{"formula": "Ga1 La1 O1 S2", "sg": "Pbcm", "case": "V(O) center", "xc": "HSE06", "remark": "further charges may be stable", "(0/−2) charge transition level above the VBM [eV]": 2.81, "(0/−2) charge transition level below the CBM [eV]": 0.23}
{"formula": "Ag2 Cd1 S1 Se3 Si1", "sg": "Cm", "case": "Co(Cd) center", "xc": "r2SCAN+rVV10 with HSE06 band edges", "remark": "further charges may be stable", "(0/−1) charge transition level above the VBM [eV]": 1.13, "(0/−1) charge transition level below the CBM [eV]": 0.39}
{"formula": "Ag2 Ga2 S3 Te1", "sg": "C2", "case": "Ga(Ag) center", "xc": "r2SCAN with HSE06 band edges", "remark": "further charges may be stable", "(+2/0) charge transition level above the VBM [eV]": 1.04, "(+2/0) charge transition level below the CBM [eV]": 0.88}
{"formula": "magnesium nitride (Mg3N2)", "sg": "Ia-3", "case": "Li(i) center", "xc": "HSE06", "(+1/0) charge transition level above the VBM [eV]": 2.72, "(+1/0) charge transition level below the CBM [eV]": 0.03}
{"formula": "Be1 Ge1 N2", "sg": "Pna21", "case": "Ge(N) center, site 4a at 0.09 0.63 0.39", "xc": "HSE06", "remark": "further charges may be stable", "(+3/+2) charge transition level above the VBM [eV]": 0.84, "(+3/+2) charge transition level below the CBM [eV]": 4.19, "(+2/+1) charge transition level above the VBM [eV]": 0.98, "(+2/+1) charge transition level below the CBM [eV]": 4.05, "(+1/0) charge transition level above the VBM [eV]": 1.90, "(+1/0) charge transition level below the CBM [eV]": 3.13}
{"formula": "bismuth indium telluride (BiIn3Te6)", "sg": "P21/m", "case": "F(Te) center, site 2e at 0.21 0.25 0.57", "xc": "HSE06", "(+1/0) charge transition level above the VBM [eV]": 0.24, "(+1/0) charge transition level below the CBM [eV]": 0.00}
{"formula": "chalcopyrite BeSiN2", "case": "Al(Be) center", "xc": "HSE06", "(+1/0) charge transition level above the VBM [eV]": 4.80, "(+1/0) charge transition level below the CBM [eV]": 0.07}
{"formula": "beta-Ga2O3", "case": "C(i) center", "xc": "DD-RSH-CAM", "remark": "further charges may be stable", "(+4/+2) charge transition level above the VBM [eV]": 3.30, "(+4/+2) charge transition level below the CBM [eV]": 2.43, "(+2/0) charge transition level above the VBM [eV]": 4.56, "(+2/0) charge transition level below the CBM [eV]": 1.17}
{"formula": "double perovskite Ba2CaTeO6", "case": "Eu(Ca) center", "xc": "r2SCAN with HSE06 band edges", "remark": "further charges may be stable", "(+1/0) charge transition level above the VBM [eV]": 3.34, "(+1/0) charge transition level below the CBM [eV]": 1.88, "(0/−2) charge transition level above the VBM [eV]": 4.71, "(0/−2) charge transition level below the CBM [eV]": 0.51}
{"formula": "BaCu2GeS4", "sg": "P3121", "case": "La on Ba's site", "xc": "HSE06", "(+1/−1) charge transition level above the VBM [eV]": 2.08, "(+1/−1) charge transition level below the CBM [eV]": 0.31}
{"formula": "lanthanum scandium aluminum oxide (La2ScAlO6)", "sg": "P21/c", "case": "V(Sc) center", "xc": "DD-RSH-CAM", "(+3/+1) charge transition level above the VBM [eV]": 1.28, "(+3/+1) charge transition level below the CBM [eV]": 5.65, "(+1/−3) charge transition level above the VBM [eV]": 1.98, "(+1/−3) charge transition level below the CBM [eV]": 4.95}
{"formula": "copper mercury oxide (Cu2HgO4)", "sg": "I41/a", "case": "Hg(Cu) center", "xc": "HSE06", "(+1/0) charge transition level above the VBM [eV]": 0.88, "(+1/0) charge transition level below the CBM [eV]": 0.72}
{"formula": "BiGaIr2S6", "sg": "P21/m", "case": "Bi on Ir's site, site 2e at 0.46 0.25 0.35", "xc": "r2SCAN with HSE06 band edges", "remark": "further charges may be stable", "(+2/+1) charge transition level above the VBM [eV]": 0.37, "(+2/+1) charge transition level below the CBM [eV]": 1.27, "(+1/0) charge transition level above the VBM [eV]": 0.64, "(+1/0) charge transition level below the CBM [eV]": 1.01}
{"formula": "silver copper aluminum oxide (AgCuAl2O4)", "sg": "P-6m2", "case": "V(O) center, site 2g at 0 0 0.18", "xc": "DD-RSH-CAM", "remark": "further charges may be stable", "(+2/+1) charge transition level above the VBM [eV]": 0.63, "(+2/+1) charge transition level below the CBM [eV]": 2.48, "(+1/0) charge transition level above the VBM [eV]": 1.25, "(+1/0) charge transition level below the CBM [eV]": 1.85}
{"formula": "barium platinum oxide (Ba5Pt2O9)", "sg": "P321", "case": "Ba(i) center", "xc": "HSE06", "remark": "further charges may be stable", "(+2/0) charge transition level above the VBM [eV]": 1.86, "(+2/0) charge transition level below the CBM [eV]": 1.82}
{"formula": "diamond cubic Si", "sg": "Fd-3m", "case": "O(i)-H(i)", "xc": "HSE06", "(+1/−1) charge transition level above the VBM [eV]": 0.71, "(+1/−1) charge transition level below the CBM [eV]": 0.44}